DFT results

A neutral Zr vacancy (V$_\text{Zr}$) (15-fold site) in zirconium nickel tin antimonide (Zr$_{10}$NiSnSb$_4$) (#5) (32-atom supercell, referenced to the pure elements) was studied in r2SCAN+rVV10, where its defect formation energy equals 2.4 eV.

Within HSE06, the (1 0 0) face of magnesium lead sulfide (MgPbS$_2$) (#12) (14.0-Å-thick slab) is found to have a nearest-neighbor distance averaged over all atoms of 2.640 angstrom, a height difference between the highest and lowest nuclei in the film of 11.38 angstrom and a minimum distance between any two atoms of 2.546 angstrom.

The (0 1 0) face of thallium bismuth selenide (Tl$_5$BiSe$_4$) (#12) (8.6-Å-thick slab) was studied in HSE06, where its computed E$_g$^dir equals 1.635 eV.

The (1 1 0) face of Y$_3$ZnGa$_2$ intermetallic (#123) (5.0-Å-thick slab) was studied in r2SCAN, where its electron work function equals 3.3 eV.

A neutral Ga interstitial (Ga$_\text{i}$) in strontium ruthenium gallium oxide (Sr$_4$RuGaO$_8$) (#65) (cell size N$_{atoms}$ = 28) was studied in r2SCAN (remark: not the ground state), where its computed largest energy gap near the Fermi level equals 0.424 eV and its computed electronic gap between occupied and empty levels equals 0.000 eV.

Within HSE06, the (001) surface of ZrAuGa (Pnma) (11.8 Å film) is found to have a computed energy band gap of 0.0 eV.

Ga substituting for Pb (Ga$_\text{Pb}$) in lead cadmium tin telluride (PbCdSn$_2$Te$_4$) (#10) (site fraction 1/4) was studied in PBEsol, where its substitution energy equals 0.5 eV.

LiP (P21/c) was studied in HSEsol, where its computed E$_g$^dir equals 1.754 eV.

Within HSE06, a (110) thin film of RuPdGa$_2$ intermetallic (thickness of about 9 Å, with substitution of the outermost Ga by In) is found to have an electron work function of 4.3 eV.

The (11$\bar{2}$0) face of ordered Nb$_2$CSi$_{0.5}$Ge$_{0.5}$ (#187) (8.0-Å-thick slab) was studied in PET-OMAD-S (machine-learned potential), where its γ$_{surf}$ equals 2.5 J/m².

Within PBEsol+D3, ordered Mg$_{0.75}$Hg$_{0.25}$Te$_{0.75}$Se$_{0.25}$ (#160) is found to have a m$_e$* of 0.13 m₀.

Within PET-OMAD-S (machine-learned potential), PtZnIn intermetallic (#216) is found to have an average volume per atom of 19 Å³/atom.

A neutral Se vacancy (V$_\text{Se}$) (site 3 of 3) in ordered MoS$_{0.5}$Se$_{1.5}$ (#156) (cell size N$_{atoms}$ = 24) was studied in rev-vdW-DF2, where its computed electronic gap between occupied and empty levels equals 0.035 eV.

A (010) thin film of strontium tin selenide (SrSn$_2$Se$_3$) (about 11 Å thick, orientation given in the ordered crystal's axes, with tellurium in place of the outermost selenium) was studied in HSE06, where its E$_{vac}$ − E$_{CBM}$ equals 3.7 eV.

Co substituting for Cu (Co$_\text{Cu}$) in Rh$_2$Cu intermetallic (#164) (site fraction 1/9) was studied in r2SCAN+rVV10, where its substitution energy equals 0.3 eV.

A neutral Pd-on-Hf antisite defect (Pd$_\text{Hf}$) in HfPd$_3$ intermetallic (#221) (Hf-rich limit, 32-atom supercell) was studied in PET-MAD-S 1.6 (machine-learned potential), where its defect formation energy equals 3.7 eV.